compound, symmetry, method, net magnetization [μB/atom]
Gd3Ta4Ge4, I4/mmm, DFT (r2SCAN), 2.04